Calculated properties

We ran r²SCAN on cubic AgPbF [F-43m] and found that its computed band gap is 0.00 eV. We ran GGA-PBEsol on rutile-type rhodium(IV) oxide and found that its net magnetization is 0.00 Bohr magnetons per atom. When BeP2N4 [Fd-3m] is calculated with r²SCAN, the computed band gap is 4.17 eV. When tetragonal Cs2AgGeBr4Cl2 [I4/mmm] is calculated with r²SCAN, the average volume per atom is 30.8 Å³/atom. We ran r2SCAN+rVV10 on orthorhombic ThTcAl [Imma] and found that its computed band gap is 0.00 eV. When tetragonal KCuCdS2 [I-4m2] (element: Cu) is calculated with a learned potential, harmonic, on a structure that the potential relaxed and DFT didn't, the minimum optical mode frequency at Γ from a machine-learning force field (MLFF, imaginary modes negative) is 54 cm-1, the highest zone-centre mode wavenumber from an ML force field neglecting LO/TO splitting is 281 cm-1, the lowest phonon frequency at cell-doubling wavevectors from a machine-learning potential (negative if imaginary) is 23 cm-1, the largest imaginary phonon frequency from a machine-learning potential (given as negative, 0 if none) is 0 cm-1, the maximum phonon frequency (machine-learning potential) is 306 cm-1 and the average vibrational frequency calculated with a machine-learned force field is 141 cm-1. We ran r²SCAN on tetragonal lithium metathioborate [I-42d] and found that its ΔEf is -0.92 eV atom⁻¹. When monoclinic magnesium dithiocyanate [C2/m] is calculated with LDA, the computed band gap is 1.81 eV. When Heusler Ni2MnIn is calculated with GGA-PBE, the computed band gap is 0.00 eV. We ran Boltzmann equation in PET-OMAD, on a structure that the potential relaxed and DFT didn't on orthorhombic K2Pd3Te4 [Fddd] (temperature: 300) and found that its average phonon thermal conductivity at 300 K from Boltzmann transport with an ML potential is 0.29 W/m·K, its highest principal lattice thermal conductivity at 300 K from the Peierls–Boltzmann equation with a machine-learned force field is 0.35 W/m·K, its lowest principal lattice thermal conductivity (LTC) at 300 K from a phonon BTE calculation with a machine learning potential (MLP) is 0.22 W/m·K, its max-to-min anisotropy ratio of the phonon thermal conductivity at 300 K from BTE calculations with a machine-learned force field is 1.56, its mean lattice contribution to the thermal conductivity at 300 K with all elements monoisotopic (Boltzmann equation, machine-learnt potential) is 0.30 W/m·K and its MLIP-BTE average phonon linewidth normalized by frequency at 300 K is 7.5 %. When tetragonal LiHg2AsI2 [I-42d] is calculated with r2SCAN+rVV10, averaged at 300 K, the avg. mh* is 1.34 m_0. When NaAlSi3O8 [P-4] is calculated with r²SCAN, the net magnetization is 0.00 Bohr magnetons per atom.